First-principles data

compound & case & theory & remark & result \\
\hline
corundum (Al₂O₃) & vanadium atom occupying an Al lattice site, charge state -1, total spin 3/2, approximate point group C3 & DD-PBE0 on HSE06 geometries & - & combined contribution of all aluminum atoms to the net spin magnetisation 0.04 electrons; combined contribution of all oxygen atoms to the net spin magnetisation 0.29 electrons; combined contribution of all vanadium atoms to the net spin magnetisation 2.66 electrons \\
2H-AlN & C atom occupying a N lattice site complexed with a Ca atom occupying an Al lattice site (C_N–Ca_Al), charge state +1, total spin 1/2, point group approx. Cs & r2SCAN on HSE06 geometries & this charge is never the stable one & combined contribution of all aluminum atoms to the net spin magnetisation -0.01 electrons; combined contribution of all carbon atoms to the net spin magnetisation 0.00 electrons; combined contribution of all calcium atoms to the net spin magnetisation 0.05 electrons; combined contribution of all nitrogen atoms to the net spin magnetisation 0.96 electrons \\